DFT results

- amorphous SiO₂ with 4.1 OH/nm², tricarbonyl(cycloheptatriene)molybdenum adsorbed on a full inhibitor layer of (dimethylamino)trimethylsilane (bound by SiMe3(NMe2) + H* → SiC3H9* + C2H7N; 2.8 per nm²), less one molecule per cell,, 1.45 nm² surface unit cell: r2SCAN+rVV10 (remark: not checked against measurements; one patch of a glass that a learned potential made; the slab has a lower form) molecular E_ads, negative for exothermic adsorption -0.76 eV